formula & space group & method & remark & result \\
\hline
WTi$_3$Si$_4$ & Pmm2 & DFT (LDA) & doubtful: it includes the strain energy of another functional's geometry & ΔH$_f$ -0.46 eV atom⁻¹ \\
Cd$_3$Se$_2$Te & P3m1 & r2SCAN0 & - & volume per atom 30.5 Å3/atom \\
Ba$_2$Li & I4/mcm & hybrid DFT (HSE06) & - & calculated electronic band gap 0.00 eV \\
Pb3SnSeTe3 & P4/mmm & hybrid DFT (HSE06) & - & calculated electronic band gap 0.16 eV \\